{"compound": "Co6InGe", "space_group": "P4/mmm", "method": "r²SCAN", "net magnetic moment μ [μB per atom]": 1.2}
{"compound": "Y6C3Se2", "space_group": "C2/m", "method": "r²SCAN", "remark": "the magnetic order is undecided", "net magnetic moment μ [μB per atom]": 0.1}
{"compound": "Er2Ni2Al", "space_group": "Immm", "method": "r²SCAN", "remark": "4f moments left out", "net magnetic moment μ [μB per atom]": 0.0}
{"compound": "RbInO2", "space_group": "R-3m", "method": "r²SCAN", "net magnetic moment μ [μB per atom]": 0.0}
{"compound": "Cu6InGe", "space_group": "P-6m2", "method": "r2SCAN+rVV10", "net magnetic moment μ [μB per atom]": 0.0}
{"compound": "Ta8Sn", "space_group": "I4/mmm", "method": "r²SCAN", "net magnetic moment μ [μB per atom]": 0.0}
{"compound": "pyrochlore La2Hf2O7", "method": "r²SCAN", "net magnetic moment μ [μB per atom]": 0.0}
{"compound": "α-GaAsO4", "method": "r²SCAN", "net magnetic moment μ [μB per atom]": 0.0}
{"compound": "CsCu2Sc3Se6", "space_group": "C2/m", "method": "r²SCAN", "net magnetic moment μ [μB per atom]": 0.0}
{"compound": "TiBe", "space_group": "Pm-3m", "method": "r²SCAN", "net magnetic moment μ [μB per atom]": 0.0}
{"compound": "D019 Ni3Sn", "method": "OFR2", "net magnetic moment μ [μB per atom]": 0.0}
{"compound": "V", "space_group": "Im-3m", "method": "r²SCAN", "net magnetic moment μ [μB per atom]": 0.0}
{"compound": "BaCdSbF", "space_group": "P4/nmm", "method": "r2SCAN+rVV10", "net magnetic moment μ [μB per atom]": 0.0}
{"compound": "Ge5Te4Se", "space_group": "I4/mmm", "method": "r2SCAN+rVV10", "net magnetic moment μ [μB per atom]": 0.0}
{"compound": "Ca2Ga2Se2S3", "space_group": "P-3m1", "method": "r²SCAN", "net magnetic moment μ [μB per atom]": 0.0}
{"compound": "Cu2SiS3", "space_group": "Cmc21", "method": "r²SCAN", "net magnetic moment μ [μB per atom]": 0.0}
{"compound": "LiCo3Ga4", "space_group": "Im-3m", "method": "r²SCAN", "net magnetic moment μ [μB per atom]": 0.0}
{"compound": "InB3O6", "space_group": "Ibam", "method": "r²SCAN", "net magnetic moment μ [μB per atom]": 0.0}
{"compound": "Zr5N2", "space_group": "C2/c", "method": "r²SCAN", "net magnetic moment μ [μB per atom]": 0.0}
{"compound": "Co3Ir2", "space_group": "C2/m", "method": "r²SCAN", "net magnetic moment μ [μB per atom]": 1.4}
{"compound": "Th2Si", "space_group": "I4/mcm", "method": "r²SCAN", "net magnetic moment μ [μB per atom]": 0.0}
{"compound": "CaZr2Ir2", "space_group": "I4/mmm", "method": "r²SCAN", "net magnetic moment μ [μB per atom]": 0.0}
{"compound": "body-centered cubic Na", "method": "r²SCAN", "net magnetic moment μ [μB per atom]": 0.0}
{"compound": "zinc blende CdS", "method": "r2SCAN+rVV10", "net magnetic moment μ [μB per atom]": 0.0}
{"compound": "Ti2NbO6", "space_group": "P42/mnm", "method": "r²SCAN", "net magnetic moment μ [μB per atom]": 0.1}
{"compound": "ZrPdGe", "space_group": "Pnma", "method": "r²SCAN", "net magnetic moment μ [μB per atom]": 0.0}
{"compound": "HfFe2Si2", "space_group": "Pbcm", "method": "r²SCAN", "net magnetic moment μ [μB per atom]": 0.0}
{"compound": "Y8CN3", "space_group": "R-3m", "method": "r²SCAN", "net magnetic moment μ [μB per atom]": 0.0}
{"compound": "L12 TiAl3", "space_group": "Pm-3m", "method": "r²SCAN", "net magnetic moment μ [μB per atom]": 0.0}
{"compound": "Nb10Sn3Ge3", "space_group": "Fmm2", "method": "r²SCAN", "net magnetic moment μ [μB per atom]": 0.0}
{"compound": "CoNi2", "space_group": "Cmcm", "method": "r²SCAN", "net magnetic moment μ [μB per atom]": 1.1}
{"compound": "Y3Cu4Si4", "space_group": "Immm", "method": "r²SCAN", "net magnetic moment μ [μB per atom]": 0.0}